When orthorhombic Ta₆W₅Ru (No. 71) is calculated with hybrid DFT (HSE06) (remark: doubtful: it includes the strain energy of another functional's geometry), the ΔH_f is -0.22 eV per atom.

We ran MACE-MPA-0 (machine-learned potential) on monoclinic Mg₈Rh₂Au (No. 12) and found that its ΔH_f is -0.38 eV per atom.

When ZrRuRhGa (F-43m) is calculated with PET-OMat-S (machine-learned potential), the ΔH_f is -0.75 eV per atom.

We ran PET-OMat-S (machine-learned potential) on rhombohedral Co₂AgCu (No. 166) and found that its ΔH_f is 0.33 eV per atom.

When tetragonal ScZrRuGa (No. 99) is calculated with DFT (PBEsol), the ΔH_f is -0.63 eV per atom.

We ran DFT (r2SCAN) on hexagonal Zr₃RhGa₅ (No. 189) and found that its ΔH_f is -0.75 eV per atom.

We ran MS0 on tetragonal Al₂Se₂Te (No. 109) and found that its ΔH_f is -0.83 eV per atom.

When trigonal PdNi₂ (No. 164) is calculated with PET-OMat-S (machine-learned potential), the ΔH_f is 0.07 eV per atom.

When rhombohedral tin arsenide (No. 160) is calculated with DFT (LDA), the ΔH_f is -0.01 eV per atom.

We ran DFT (PBEsol) on CdGeTeO6 (P312) and found that its ΔH_f is -1.35 eV per atom.

We ran r²SCAN+D3(BJ) on trigonal Al₂InSi₃C₃N₃ (No. 157) (remark: doubtful: it includes the strain energy of another functional's geometry) and found that its ΔH_f is -0.72 eV per atom.

When SrZn2AlSi (I4mm) is calculated with PET-MAD-S 1.6 (machine-learned potential), the ΔH_f is -0.33 eV per atom.

We ran DFT (LDA) on tetragonal Cd₂OTe (No. 122) (remark: doubtful: it includes the strain energy of another functional's geometry) and found that its ΔH_f is -0.68 eV per atom.

We ran MACE-MPA-0 (machine-learned potential) on monoclinic CoCu₃ (No. 12) and found that its ΔH_f is 0.12 eV per atom.

When rhombohedral Na₅LiO₆ (No. 155) is calculated with hybrid DFT (HSE06), the ΔH_f is -1.05 eV per atom.

We ran r²SCAN+D3(BJ)-ATM on rhombohedral Zr₃TaS₈ (No. 166) and found that its ΔH_f is -1.69 eV per atom.